Simulation summary

Ca2BN2(N3) in R-3m | r²SCAN | ΔHf -0.85 eV/atom
CoSi2O5 in #4 | r²SCANh | r2SCANh band gap 4.06 eV | ΔEg (smallest vertical gap minus band gap, r²SCANh) 0.03 eV
Nb3B3C in Cmcm | r²SCAN | shear modulus of elasticity 203 GPa | elastic modulus (E) 492 GPa
ordered TeI0.75Cl0.25 in #2 | HSE06 | theoretical min. direct gap 1.81 eV
Fe2Se3S in P21 | r²SCAN+rVV10 | theoretical min. direct gap 0.47 eV
silicon dioxide in #115 | PBE | calculated density 1.59 g/cm3 | E_coh 6.36 eV/atom; vs experiment: SiO2 (phase not stated): density 2.66 g/cm³ (specific gravity); SiO2 (quartz, P3121): cohesive energy 434 kcal/mol
Zn2TiSe4 in I-42m | HSE06+D3 | theoretical bandgap 2.66 eV
CoMnF6 in #13, transition: Néel | r²SCAN+U fit to orders | mean-field T_N from exchange constants fitted to magnetic orderings 422 K | Curie–Weiss temperature ΘCW from exchange parameters fitted to magnetic orderings -385 K | magnon band width W_mag (fit to spin configurations) 61 meV | spin-wave velocity (total-energy mapping) 16.7 km s⁻¹
BeCN2 in I-42d, no spin | r²SCAN | volume per atom 9.4 A^3/atom
WSe3Br6 in #148 | r²SCAN+rVV10 | net magnetization 0.00 μB/atom
PbCu2O4 in I41/a | r²SCAN | current spin polarization along the optimal direction 0.0 % | maximum altermagnetic spin splitting 0.00 eV | average altermagnetic spin splitting 0.000 eV | altermagnetic (AM) stabilisation energy ΔE = min(E_non-AM) − min(EAM) -7.4 meV per magnetic atom
Lu2Mg2Co15 in #164 | r²SCAN | ΔHf -0.02 eV/atom
Sr2BiScO6 in #14 | r²SCAN | calculated density 6.31 g/cm3 | decomposition energy (negative if stable) -57 meV/atom | E_coh 5.37 eV/atom
ferrous orthotitanate in #12 | r²SCAN+U | ΔHf -2.17 eV/atom; vs experiment: Fe2TiO4 (ulvöspinel, Fd-3m): formation enthalpy -1493.8 kJ/mol (298.15 K)
Al2Si4O11 in P1 | DD-r²SCANH | theoretical bandgap 10.39 eV
Ta11W3Pt2Se2 in #99, compare: mixture | RPBE against the same mixture | energy above the competing-phase mixture (RPBE) 53 meV/atom